DFT results

bond scission of adsorbed AlH$_3$Br that gives AlH$_3$* and Br* on molybdenum (110) / r2SCAN+rVV10//rev-vdW-DF2 (remark: the same calculation in rev-vdW-DF2 missed its lab check; a bond is so stretched that an adsorbate may be little more than its pieces; no saddle, as the path falls straight to the products; further bonds break past the saddle) / proposed-path barrier height above the adsorbed initial state: 0.14 eV
reaction MoHCp2* → MoH(Cp)* + (Cp)* on Si-terminated hexagonal MoSi2(10-11) / r2SCAN+rVV10//rev-vdW-DF2 (remark: the same calculation in rev-vdW-DF2 missed its lab check; the surface itself rearranges; a stray imaginary mode, so a lower structure may lie near; no saddle was found on the path) / proposed-path barrier height above the adsorbed initial state: 0.18 eV